When the elementary step AlHCl* → AlH* + Cl* at the Al/Ni-terminated (110) surface of NiAl is calculated with rev-vdW-DF2 (remark: this method missed its lab check; the saddle has no imaginary mode on a rigid slab), the activation energy from the adsorbed reactant is 0.62 eV.
When a free-standing (110) slab of polar orthorhombic (Pca21) ZrO2 with 8 cation layers (polar axis along c, 1 H2O adsorbed on each surface per 37 Å² cell) is calculated with LDA on r2SCAN+rVV10 geometries (remark: the same calculation in r2SCAN+rVV10 missed its lab check), the surface energy σ (mean of both faces, relative to the crystal and free H2O at 0 K) is 0.8 J m-2 and the average adsorption energy E_ads per H2O molecule, referenced to the clean slab (negative if favourable) is -2.219 eV.
We ran ωB97X-D3(BJ) on the gas-phase insertion SiCl(CH3)3 + SiCl2 → CH3Si(CH3)2SiCl3 and found that its entropy change from separated reactants to the transition state on the singlet potential energy surface at 298 K and 1 bar is -175.6 J/(mol K) and its ZPE correction to the singlet barrier height measured from the isolated reactants is 3.7 kJ mol⁻¹.
When the aqueous-phase reaction between OH⁻ and SiH2(OH)–OSiH3 (hydrogen silsesquioxane cluster model) that breaks the Si–O bond (extra explicit waters: 3, etchant: 1 M, mechanism: associative) is calculated with LC-ωPBE-D3(BJ)/SMD//B3LYP-D4 (remark: this method missed its lab check), the activation free energy at 25 °C (largest rise from the reactants or any earlier minimum) is 49.8 kJ mol⁻¹ and the log10 of the per-bond transition state theory rate in s⁻¹ at 25 °C in 1 M etchant is 4.1.